First-principles data

| crystal | system | method | remark | ²⁷Al principal hyperfine constant Aii (smallest in magnitude) [MHz] | principal ²⁷Al hyperfine coupling of second-largest magnitude [MHz] | ²⁷Al principal hyperfine constant Aii (largest in magnitude) [MHz] |
|---|---|---|---|---|---|---|
| AlN | Al vacancy defect paired with a Hf dopant on an Al site, charge +1, spin 3/2, about Cs symmetry, nucleus: Al with 4 N at 1.87 to 1.89 Å, 1.89 Å from the atom with the most spin, mean of 2 alike | HSE | the ground state is unsure; the isotropic part lacks core polarization | -7.51 | -8.82 | -9.01 |